Computed values

Crystal & Case & Functional & Remark & ¹³C isotropic hyperfine parameter a_iso [MHz] & Dipolar ¹³C hyperfine coupling constant T (A∥ = a_iso + 2T) [MHz] \\
\hline
4H-silicon carbide & magnesium substitutional on silicon, 4H polytype, charge -1, spin 1/2, on the quasi-cubic site of Si, about Cs symmetry, nucleus: C with 3 Si at 1.82 to 1.83 Å and 1 Mg at 2.08 Å, 3.45 Å from the atom with the most spin, mean of 2 alike & r²SCAN on HSE06 geometries & in a test radical the isotropic part was over 25% off the all-electron value & 9.55 & 7.37 \\